{"compound": "ReSTe", "space_group": "R3m", "system": "biaxial ε_∥ = +2%, (0001) plane", "method": "rev-vdW-DF2", "D(E) averaged from about 0.2 eV below to about 0.2 eV above E_F [states/eV per atom]": 0.895, "Fermi velocity averaged over the Fermi surface [10⁵ m/s]": 2.563}
{"compound": "ZrTi6N7", "space_group": "C2/m", "method": "PET-OMAD-S (machine-learned potential)", "G_VRH [GPa]": 151.7, "aggregate Young's modulus Y (VRH) [GPa]": 380.8, "Poisson's ratio from the Hill-averaged bulk and shear moduli": 0.255, "polycrystalline longitudinal sound velocity [km s⁻¹]": 8.882, "transverse acoustic velocity v_T in polycrystalline form [km s⁻¹]": 5.093, "Debye temperature derived from elastic moduli [K]": 790.8}